compound; symmetry; method; remark; result
Ca₂IrH₅; I4mm; PET-OMAD-S (machine-learned potential); without LO-TO splitting; highest Γ-point phonon frequency 1949 cm⁻¹
Ba₂MgH₆; Fm3̄m; r²SCAN+D3(BJ); -; E_f -0.58 eV atom⁻¹
ordered Ge₀.₁Si₀.₉; R3m; HISS; -; "computed lowest direct band-gap energy E_dir 2.498 eV; orientationally averaged effective hole mass (harmonic average) 0.221 m0"
ordered Ba₀.₈Sr₀.₂Te; R3̄m; PBEsol; -; electron band mass 0.35 m0